First-principles data

| Compound | Symmetry | Theory | Rh–neighbour distance averaged over the 12 closest atoms [angstrom] |
|---|---|---|---|
| Ti2Ir2Rh3Pt intermetallic | Fmmm | r²SCAN | 2.718 |